DFT results

According to r2SCAN+rVV10, a Si atom (in H2ISi; bonded to 2 H and I, and to N of the surface) of reacted SiH2I2 (split into H2ISi (on Al and N) and I (on Al)) on bare AlN(10-10) (coverage 1.08 per nm²) (remark: other products may be lower) has a bond distance R(Si–H) of 1.46 Å, a bond distance R(Si–I) of 2.68 Å, a distance from adsorbate Si to the bonded surface N atom of 1.74 Å and a height h above the top non-H atom of the adsorbate-free slab of 1.9 Å.
According to r2SCAN+rVV10, a surface Si atom (bonded to H, 4 Ni and Si; 0.1 Å above the adsorbate-free surface's top heavy atom) beside intact adsorbed AlHMe2 on bare NiSi(010), in the setting Pnma, whose b is the shortest axis (coverage 0.89 per nm²) (remark: the thin slab distorts; the surface is metastable, as it has a lower form; partly dissociated, with a bond stretched by over 18%; at best metastable, as a reacted form is lower) has a bond distance R(Si–H) of 1.55 Å, a smallest bond length d(Si–Ni) of 2.26 Å, a distance from Si to its farthest bonded Ni neighbor of 2.43 Å and a Si-Si bond distance of 2.46 Å.
According to r2SCAN+rVV10, a surface Si atom (bonded to H and 3 Si; 2.9 Å below the adsorbate-free surface's top heavy atom) beside reacted HI (split into I (on Si) and H (on Si)) on Si(100)(2×1) with 0.5 ML OH and 0.5 ML H paired on each dimer, with OH confined to one side of the row (areal coverage of 0.85 per square nanometer) (remark: the surface is metastable, as it has a lower form; other products may be lower) has a bond distance R(Si–H) of 1.49 Å, a Si-Si bond length (min) of 2.33 Å and a d_max(Si–Si) of 2.36 Å.